Computed values

According to r²SCAN+rVV10, the band of the antisymmetric deformation of CH3 bonded to Si (6 modes per cell) at the reacting site after the step SiHMe3 → SiMe3* + H* on clean Ir(111) (1.0 nm² cell) (remark: such values missed their lab check in r2SCAN+rVV10; the product may have lower forms) has a mean harmonic wavenumber weighted by IR intensity of 1430 cm-1 and a harmonic band position after H → D exchange of 1032 cm-1. At the r2SCAN level, Si-site Nb at the C core of the vacancy-type Frank partial dislocation in silicon carbide (SiC) (P6_3mc) (4H polytype, Burgers vector 1/4[0001], line along ⟨11-20⟩, fault plane (0001), lowest core structure found, one defect per 12.3 Å of line) shows a shortest bond length of Nb at the dislocation core in the 0 charge state of 2.03 Å, a Loewdin partial charge of the niobium atom at the dislocation core, for overall defect charge 0 of 1.02 e, a local magnetic moment of Nb at the dislocation core, charge state 0 (Hirshfeld partitioning) of 0.64 μ_B, a lowest-energy site to core center distance (q = 0) of 2.3 Å and an excess Voronoi volume, in the undecorated dislocation core, of the lowest-energy site for defect charge 0 of 10.4 %. At the rev-vdW-DF2 level, the N penetration TS at TiSi(210) (Si/Ti-terminated) (axes b < c < a, the most weakly bound atom of an adsorbed layer of 5.1 N atoms/nm² (5 per cell), with the others left on the surface, between its most stable site on the surface and that up to 2.15 Å deep) shows a N z-coordinate relative to the top atoms of the clean slab (positive towards vacuum) of -1.49 Å, a minimum N–Si interatomic distance of 1.80 Å, a minimum N–Ti interatomic distance of 1.95 Å, a distance between N and its nearest N neighbour in the adsorbed layer of 2.61 Å and a Bader charge on N of -1.84 e. At the HSE06-D3(BJ)//r²SCAN+rVV10 with a ωB97M-V cluster correction level, the reaction O-SiMe2Cl* + H2O → O-SiMe2(OH)* + HCl (co-reactant's ligand exchange; following O-H* + SiMe2Cl2 → O-SiMe2Cl* + HCl; the grafted Si is bonded to one O of the surface) on α-cristobalite SiO2(101) surface with 4.9 single silanol groups/nm² (1.63 nm² cell) (remark: r2SCAN+rVV10 missed its lab check on barriers; a higher saddle may lie on the way) shows a barrier height ΔE‡ referenced to the adsorbed reactant state of 1.09 eV, a transition-state energy relative to the separated reactants of 0.37 eV and an E_a,rev (from adsorbed products) of 0.95 eV. According to binary-encounter-Bethe (BEB) theory on G0W0 levels//ωB97X-D3(BJ), gaseous Al(NMe2)2 (name: bis(dimethylamido)aluminium) (remark: not checked against measurements) has a total electron-impact ionization cross section at 8 eV of 0.0718 Å², a total electron-impact ionization cross section at 10 eV of 0.927 Å², a total electron-impact ionization cross section at 12 eV of 1.94 Å², a total electron-impact ionization cross section at 15 eV of 4.02 Å², a total electron-impact ionization cross section at 20 eV of 8.64 Å² and a total electron-impact ionization cross section at 30 eV of 15.1 Å². At the RPBE on r²SCAN geometries level, a zirconium atom occupying a tantalum lattice site (ZrTa) in tantalum diboride (TaB2) (P6/mmm) (remark: not checked against measurements) shows a defect formation energy of dissolved Zr, chemical potentials fixed by bulk Zr and bulk Ta of -1.18 eV. According to r2SCAN, a Ga atom (bonded to 4 O at 1.79 to 1.91 Å) in In-Ga-O in the amorphous phase (In:Ga at. ratio 1:2) (defect-free, quenched sample 3) (remark: such values missed their lab check; a learned potential made the glass) has a nuclear quadrupole coupling constant C_Q of ⁷¹Ga of -18.3 MHz and an asymmetry η_Q of the quadrupole coupling tensor of 0.30. According to optB88-vdW//rev-vdW-DF2, the MoBr4* + Si* → MoBr3* + SiBr* step on Si-terminated Mo3Si(110) bearing a Si precoverage of 17.7 atoms per nm² (1.35 nm² cell) (remark: the same calculation in rev-vdW-DF2 missed its lab check on clean surfaces' barriers; the surface itself rearranges; the barrier may be too high, as the path starts above the reactants' lowest state; the search may have missed a lower arrangement of the layer; a lower path, on which other bonds change too, may exist; the barrier may be too low, as DFT didn't follow the whole path; DFT didn't follow the whole path) has an E_TS − E_IS, with the reactants adsorbed separately as the initial state of 1.10 eV. At the r²SCAN ΔSCF on r²SCAN+rVV10 geometries level, an F atom (in FN; bonded to N) of reacted NF3 (split into FN (on O) and 2 × F (on Zn)) on clean wz-ZnO(10-10) surface (coverage 0.75 per nm²) (remark: not checked against measurements; other products may be lower) shows an initial-state term of ΔE_B(F 1s) relative to F attached to N in NF3 gas of -1.20 eV. At the HSE06 level, the H interstitial near the interfaces of a HfO2/SiO2/Si(001) gate stack (1.4 Å into the amorphous SiO2 from interface 1, the upper (001) face of Si against SiO2, bonded to 2 Si at charge +1, bonded to 1 Si at charge -1) (remark: one site in one model; its depth differs with its charge) shows a total spin magnetic moment (q = +1) of 0.00 μ_B, a shortest bond length of the H atom, to Si, charge state +1 of 1.575 Å and an intrinsic atomic orbital (IAO) partial charge of H in charge state +1 of -0.17 e. At the HISS level, Cr on Ti's site in rutile TiO2 (P42/mnm) (net spin 2 μB at charge 0 and 3 μB at charge -1) (remark: depends on the cell's size; this method missed its lab check) shows a (0/-1) CTL above the VBM of 1.08 eV and a (0/-1) CTL below the CBM of 3.07 eV. At the RPBE level, S diffusion along the fcc-Rh (001) Σ5 twist grain boundary (remark: the same calculation in r2SCAN missed its lab check) shows an E_seg relative to the most stable bulk Rh site (negative = bound) of -1.21 eV. At the r²SCAN+rVV10 level, a rutile cell of 8 TiO2 formula units in which 2 Al and 1 Mo occupy Ti sites (lowest arrangement found, stress-free, space group Imm2) (remark: not checked against measurements; another form of the cell is lower in this method; functionals give different space groups) shows a maximum Ti displacement from the ideal position of 0.15 Å and a maximum Al displacement from the ideal position of 0.03 Å. At the ωB97X-D3(BJ) level, the gas-phase oxidative addition Rh(EtCp) + H2S → RhH(EtCp)(SH) shows a q_Hirshfeld(Rh) in the product of 0.25 e. According to r²SCAN molecular dynamics, the recoil ejection of H from the surface of HF-modified H:Si(100)-(2×1) (1.7 added HF/nm², originally one H per dimer atom) (kick along the outward normal to the H atom, which has 1 H-Si bond to the surface and is outermost, 1.18 nm² cell at 0 K, one trajectory after a recoil of 3.699 eV) has a largest force drawing H back toward the surface of 2.96 eV/Å, a height of the H atom above its initial position when the force peaks of 0.53 Å, an exit angle relative to the surface normal as the hydrogen breaks free of 25 deg, a parallel kinetic energy E_∥ of H on clearing the surface of 0.04 eV, a slab kinetic energy at the moment of H escape of 0.03 eV and a max atomic displacement (slab atoms, at the time of H escape) of 0.07 Å. According to r2SCAN, an O atom (bonded to 2 In and 2 Zn; 3.82 Å from the defect) at an O vacancy (charge 0; the missing O was bonded to 1 In and 2 Zn; nearest metals Zn at 1.6 Å, Zn at 1.6 Å, In at 1.9 Å, Zn at 3.3 Å and Zn at 3.4 Å) in In-Zn-O in the amorphous phase (In:Zn at. ratio 1:2) (remark: such values missed their lab check; a learned potential made the glass) has a ¹⁷O quadrupole coupling constant (C_Q) of 1.55 MHz and an asymmetry η_Q of the quadrupole coupling tensor of 0.80.